Simulation summary

r²SCAN predicts that full-Heusler TiFe2Si(110) (8.0 Å thick film) has a surface energy γ of 3.0 J/m^2.
PET-OMat-S (machine-learned potential) predicts that TaV4Si (Cmmm, no. 65) has a shear sound speed (polycrystalline) of 2.262 km/s and a Debye temperature derived from elastic moduli of 314.8 K.